DFT results

Compound & Symmetry & Case & Method & Result \\
\hline
Ca2InSbO6 & C2/m & - & DFT-r2SCAN & lowest Γ-point phonon frequency excluding acoustic modes (imaginary reported as negative) 59.42 cm⁻¹ \\
orthorhombic RbH2I & Pmmn, no. 59 & lattice parameters set to CsH2I values & DFT-r2SCAN & lowest Γ-point phonon frequency excluding acoustic modes (imaginary reported as negative) -152.3 cm⁻¹; ε∞ (isotropic average) 2.449; mean long-wavelength refractive index 1.565 \\